DFT results

Nb14RuPt (Cmmm) by r²SCAN → ρ × λ (worst axis) 12.2 ×10⁻¹⁶ Ω m²
LuAgSn (P6_3mc) by r²SCAN → avg. Bader vol. (Lu) 16.4 Å^3, avg. Bader vol. (Ag) 23.3 Å^3, avg. Bader vol. (Sn) 28.6 Å^3
C6H14CuN2O5 (C2/c) by r2SCAN+rVV10 → hull distance 103 meV per atom, cohesive energy Ec 4.37 eV/atom, ρ_calc 1.87 g cm⁻³
Ti (P63/mmc) by r²SCAN → intraband plasma frequency 3.86 eV, √⟨v_F²⟩ 2.88 ×10⁵ m/s, electrical resistivity times electron MFP 9.98 ×10⁻¹⁶ Ω m², minimum unscreened plasma frequency 3.75 eV, largest principal plasma frequency 3.91 eV, ρλ product along the best axis 9.90 ×10⁻¹⁶ Ω m²
Sn2SeBrCl (P2/c) by r2SCAN+rVV10 → hole effective mass perpendicular to the bc plane 0.16 m_e, effective mass of holes in the b direction 0.57 m_e, hole effective mass along [001] 0.68 m_e
rhombohedral sodium hexafluoroarsenate(V) (R-3) by r²SCAN → incompressibility 12 GPa
Ba2Au3InBi4 (P-4m2) by r2SCAN+rVV10 → shear modulus G 12.4 GPa, Young's modulus of elasticity 34.7 GPa, Poisson ratio (ν) 0.40, ρ_calc 10.1 g cm⁻³, bulk modulus 56.4 GPa, Ranganathan–Ostoja-Starzewski anisotropy index 0.71
La4CoCu3 (Pmm2) by r²SCAN → La 5d partial density of states at the Fermi level per eV per La atom 1.03, La 4f partial density of states at the Fermi level per eV per La atom 0.10, Co 3d partial density of states at the Fermi level per eV per Co atom 0.46, Cu 3d partial density of states at the Fermi level per eV per Cu atom 0.071
Na2Cu2B12O21 (C2/c) by HSE → computed smallest valence-to-conduction band separation at the same k-point 4.57 eV
Mn4SiO7 (P6_3) by HSE → computed smallest valence-to-conduction band separation at the same k-point 2.45 eV
ZrNi4Au (F-43m) by r²SCAN → real relative permittivity (n² − k²) at 633 nm -11, imaginary part of the relative permittivity at 633 nm 24
Sc2AuGa (Fm-3m) by r²SCAN → number of electrons in occupied 4p states per Ga atom 2.8, normalized first moment of the occupied Ga 4p projected density of states about EF -2.39 eV
TiMn6Ge6 (P6/mmm) by r²SCAN → bare Drude plasma energy 2.99 eV, unscreened plasma energy (minimum over polarisation directions) 2.48 eV, lowest plasmon energy ħω_pl 18.90 eV, αs (opaque sample) 45 %, daylight transmittance of a 10 nm film 20 %, hyperbolic bandwidth 0.00 eV
Sc4BBr5 (C2/m) by r²SCAN → daylight transmittance of a 10 nm film 63 %, hyperbolic bandwidth 0.53 eV, interband ε2 averaged over 800–2500 nm 1.4
Th2N2Se (P-3m1) by r²SCAN → abs(CQ) for N 0.363 MHz, maximum nitrogen nuclear quadrupole resonance (NQR) frequency 0.272 MHz, main component Vzz of the EFG tensor at Se 5.11 ×10²¹ V/m², asymmetry parameter of the electric field gradient at Se 0.00
Pt2AuB (R-3m) by r²SCAN → shortest Pt–B bond length 2.17 Å, shortest Pt–Au bond length 2.80 Å
Na3LiHf2Se6 (C2/m) by r2SCAN+SOC → hole-band spin splitting 0.00 meV, valence-band spin-splitting constant 0.00 eV Å, spin splitting of the conduction band 0.00 meV, SOC-induced spin-splitting parameter α (conduction band) 0.00 eV Å
Ce2H2ICl3 (P3m1) by r2SCAN+rVV10 → Pugh's ductility index (B/G) 1.63, longitudinal sound velocity 3.28 km/s, shear wave velocity 1.91 km/s, average speed of sound 2.12 km/s, ΘD 219 K, minimal lattice thermal conductivity (k_min) 0.48 W/(m·K)
C6H10AuCl (P4_1) by r²SCAN → r²SCAN energy gap without spin-orbit interaction 3.86 eV
Ti2IrAl (F-43m) by r²SCAN → saturation magnetic polarisation Js 0.39 T, electron spin polarisation at εF 96 %
CsAlThSe4 (P21/m) by r2SCAN+rVV10 → main component Vzz of the EFG tensor at Cs 4.97 ×10²¹ V/m², asymmetry parameter of the electric field gradient at Cs 0.40, abs(CQ) for Cs 0.412 MHz, maximum cesium nuclear quadrupole resonance (NQR) frequency 0.087 MHz, main component Vzz of the EFG tensor at Al -1.09 ×10²¹ V/m², asymmetry parameter of the electric field gradient at Al 0.73
Ca3Fe3SbSi2O14 (P321) by r2SCAN+U → avg. Bader vol. (Ca) 12.7 Å^3, avg. Bader vol. (Fe) 8.5 Å^3, avg. Bader vol. (Sb) 8.9 Å^3, avg. Bader vol. (Si) 2.9 Å^3, avg. Bader vol. (O) 15.2 Å^3
Ca7SnGe2N2 (Cmmm) by r²SCAN → V/N 22.8 Å3/atom
Hf2Co2Ir2GaAl (P-4m2) by r²SCAN → shear modulus G 84.5 GPa, Young's modulus of elasticity 222 GPa, Poisson ratio (ν) 0.31, ρ_calc 13.4 g cm⁻³, bulk modulus 197 GPa, Ranganathan–Ostoja-Starzewski anisotropy index 0.42